DFT results

* ScBiGa2O6 (No. 146): WC (remark: doubtful) effective mass of electrons 0.68 mₑ
* ZrMoTe8 (No. 89): GGA-PBE (remark: without LO-TO splitting) top zone-centre optical mode 210 cm⁻¹
* Si4Ge2CSn (No. 6): PET-MAD-S 1.6 (machine-learned potential) cell volume per atom 19.5 A^3/atom
* HfWCN (No. 156), substitutional F on the C site, 1 in 9: GGA-PBE energy of substitution -0.52 eV
* bixbyite scandium sesquioxide, neutral O vacancy, 40-atom cell, Sc-rich: r²SCAN ΔEf 0.53 eV
* HfTaN2 (No. 187), neutral N vacancy, 36-atom cell: r²SCAN average DOS within approximately ±0.4 eV of the Fermi level 0.347 states/eV per atom
* HfTiGa2As2 (No. 5): MACE-MPA-0 (machine-learned potential) (remark: without LO-TO splitting) top zone-centre optical mode 199 cm⁻¹
* α-SnS (Pnma), (010) surface, 6.0 Å film: HSE06@PBE E_vac − E_VBM 5.53 eV; vs experiment: SnS (Pnma): ionisation energy 4.71 eV (single crystal, 300 K, XPS)
* MnRhP4(110) slab (No. 10), 7.3 Å film: r²SCAN (remark: doubtful) surface formation energy 1.46 J m-2
* ordered SnS0.5Se0.5 (No. 31), substitutional Cl on the S site, 1 in 8: LDA (remark: doubtful: it includes the strain energy of another functional's geometry) energy of substitution -0.19 eV
* VW (No. 65): SevenNet-0 (machine-learned potential) cell volume per atom 14.9 A^3/atom
* MgFe2O3, (001) slab, about 13 Å thick, with Ni for the outermost Fe: PBE+D2 (remark: doubtful) magnetic moment per atom 0.40 Bohr magnetons per atom